crystal & system & method & remark & shortest bond length Zr-N [Å] & longest bond length Zr-N [Å] & shortest bond length Zr-O (to the surface) [Å] & longest bond length Zr-O (to the surface) [Å] & height above the adsorbate-free surface's top heavy atom [Å] \\
\hline
hydroxylated monoclinic (-111) HfO2 with surface densities of 2.3 × 10¹⁴ cm⁻² terminal OH, 2.3 × 10¹⁴ cm⁻² bridging OH and 2.3 × 10¹⁴ cm⁻² H2O & Zr atom (in C6H18N3Zr; bonded to 3 N, and to 2 O of the surface) of the adsorbed product of the step O-H* + Zr(NMe2)4 → O-Zr(NMe2)3* + HNMe2, at a coverage of 0.76/nm² & r2SCAN+rVV10 & the product may have lower forms & 2.06 & 2.19 & 2.10 & 2.24 & 0.8 \\